DFT results

r2SCAN gives an O atom (bonded to 1 In, 2 Ga and 1 Zn; 3.01 Å from the defect) at an O vacancy holding two H (charge 0; as two H on metals; the missing O was bonded to 1 In and 2 Ga; nearest metals Ga at 2.0 Å, Ga at 2.0 Å, In at 2.4 Å, Zn at 2.9 Å and Zn at 3.0 Å) in amorphous-phase InGaZnO4 (remark: not checked against measurements; a learned potential made the glass; with the core hole its sign may differ) an initial-state O 1s core-level shift (CLS) from the mean O binding energy in the defect-free film of 0.21 eV and a change in the atom's initial-state O 1s binding energy on introducing the defect of 0.07 eV.